When orthorhombic Mg2VN3 (space group Cmc21, orthorhombic) (temperature: 300, grain: 20, mass of: Mg, mass: 65.4) is calculated with Boltzmann equation in r²SCAN, with Mg's mass set to 65.4, the share of the lattice thermal conductivity that is tunnelling between modes at 300 K by the Boltzmann equation in r2SCAN, with one element's mass changed is 1 %, the share of the heat-carrying phonons' scattering that is by four-phonon collisions at 300 K by the Boltzmann equation in r2SCAN, with one element's mass changed is 4 %, the free path beyond which half of the heat is carried at 300 K by the Boltzmann equation in r2SCAN, with one element's mass changed is 125.3 nm, the lattice thermal conductivity along a at 300 K by the Boltzmann equation in r2SCAN, with one element's mass changed is 19.48 W/(m K), the lattice thermal conductivity along b at 300 K by the Boltzmann equation in r2SCAN, with one element's mass changed is 22.12 W/(m K) and the lattice thermal conductivity along c at 300 K by the Boltzmann equation in r2SCAN, with one element's mass changed is 21.82 W/(m K). We ran Boltzmann equation in r²SCAN, with Na's mass set to 6.9 on NaCdSb (space group F-43m) (temperature: 300, mass of: Na, mass: 6.9) and found that its share of the lattice thermal conductivity that is tunnelling between modes at 300 K by the Boltzmann equation in r2SCAN, with one element's mass changed is 2 %, its share of the heat-carrying phonons' scattering that is by four-phonon collisions at 300 K by the Boltzmann equation in r2SCAN, with one element's mass changed is 11 % and its free path beyond which half of the heat is carried at 300 K by the Boltzmann equation in r2SCAN, with one element's mass changed is 30.6 nm. When rhombohedral ordered Mg0.8Hg0.2O (space group R-3m, rhombohedral) (temperature: 300, mass of: Hg, mass: 24.3) is calculated with Boltzmann equation in r²SCAN, with Hg's mass set to 24.3, the share of the lattice thermal conductivity that is tunnelling between modes at 300 K by the Boltzmann equation in r2SCAN, with one element's mass changed is 3 %, the share of the heat-carrying phonons' scattering that is by four-phonon collisions at 300 K by the Boltzmann equation in r2SCAN, with one element's mass changed is 9 % and the free path beyond which half of the heat is carried at 300 K by the Boltzmann equation in r2SCAN, with one element's mass changed is 14.9 nm. When tetragonal SrAl2S4 (space group I422, tetragonal) (temperature: 300, mass of: Sr, mass: 137.3) is calculated with Boltzmann equation in r²SCAN, with Sr's mass set to 137.3, the share of the lattice thermal conductivity that is tunnelling between modes at 300 K by the Boltzmann equation in r2SCAN, with one element's mass changed is 3 %, the share of the heat-carrying phonons' scattering that is by four-phonon collisions at 300 K by the Boltzmann equation in r2SCAN, with one element's mass changed is 10 % and the free path beyond which half of the heat is carried at 300 K by the Boltzmann equation in r2SCAN, with one element's mass changed is 8.7 nm. We ran Boltzmann equation in r²SCAN+rVV10, with Be's mass set to 69.7 on trigonal CaBe2As2 (space group P-3m1, trigonal) (temperature: 300, grain: 50, mass of: Be, mass: 69.7) and found that its share of the lattice thermal conductivity that is tunnelling between modes at 300 K by the Boltzmann equation in r2SCAN, with one element's mass changed is 1 %, its share of the heat-carrying phonons' scattering that is by four-phonon collisions at 300 K by the Boltzmann equation in r2SCAN, with one element's mass changed is 6 %, its free path beyond which half of the heat is carried at 300 K by the Boltzmann equation in r2SCAN, with one element's mass changed is 24.2 nm and its mean lattice thermal conductivity in grains of 50 nm at 300 K by the Boltzmann equation in r2SCAN, with one element's mass changed is 4.97 W/(m K). We ran Boltzmann equation in r²SCAN, with Be's mass set to 65.4 on Cu2BeSiS4 (space group I-42m) (temperature: 300, mass of: Be, mass: 65.4) and found that its share of the lattice thermal conductivity that is tunnelling between modes at 300 K by the Boltzmann equation in r2SCAN, with one element's mass changed is 1 %, its share of the heat-carrying phonons' scattering that is by four-phonon collisions at 300 K by the Boltzmann equation in r2SCAN, with one element's mass changed is 12 % and its free path beyond which half of the heat is carried at 300 K by the Boltzmann equation in r2SCAN, with one element's mass changed is 192.5 nm. When rhombohedral TbOCl (space group R-3m, rhombohedral) (temperature: 300, mass of: Cl, mass: 79.9) is calculated with Boltzmann equation in r²SCAN+rVV10, with Cl's mass set to 79.9, the share of the lattice thermal conductivity that is tunnelling between modes at 300 K by the Boltzmann equation in r2SCAN, with one element's mass changed is 1 %, the share of the heat-carrying phonons' scattering that is by four-phonon collisions at 300 K by the Boltzmann equation in r2SCAN, with one element's mass changed is 7 % and the free path beyond which half of the heat is carried at 300 K by the Boltzmann equation in r2SCAN, with one element's mass changed is 54.3 nm. When orthorhombic CsScHf2O6 (space group Imm2, orthorhombic) (temperature: 300, mass of: Cs, mass: 39.0) is calculated with Boltzmann equation in r²SCAN, with Cs's mass set to 39, the share of the lattice thermal conductivity that is tunnelling between modes at 300 K by the Boltzmann equation in r2SCAN, with one element's mass changed is 7 %, the share of the heat-carrying phonons' scattering that is by four-phonon collisions at 300 K by the Boltzmann equation in r2SCAN, with one element's mass changed is 11 % and the free path beyond which half of the heat is carried at 300 K by the Boltzmann equation in r2SCAN, with one element's mass changed is 33.9 nm.